Calculated properties

[transition-state theory on RPBE with r2SCAN+rVV10's prefactor] a single Mo adatom at a close-packed step of Cu(100) (remark: the same calculation in r2SCAN+rVV10 missed its lab check on barriers; the adatom is metastable, as it's lower once it enters or rearranges the surface): on-terrace surface-diffusion hopping rate per path at 25 °C = 54000 s⁻¹, on-terrace surface-diffusion hopping rate per path at 100 °C = 1.9e+06 s⁻¹, on-terrace surface-diffusion hopping rate per path at 250 °C = 1.1e+08 s⁻¹, on-terrace surface-diffusion hopping rate per path at 400 °C = 1e+09 s⁻¹
[transition-state theory on RPBE with PBEsol's prefactor] one adsorbed Rh atom at an A-type step (square microfacet) of Rh(111) with an alternating Rh–Si step edge (remark: the same calculation in r2SCAN+rVV10 missed its lab check on barriers; the adatom is metastable, as it's lower once it enters or rearranges the surface; the added element's arrangement is assumed; only a scale, as the barrier is under 3 kT): on-terrace surface-diffusion hopping rate per path at 250 °C = 1.3e+11 s⁻¹, on-terrace surface-diffusion hopping rate per path at 400 °C = 2.4e+11 s⁻¹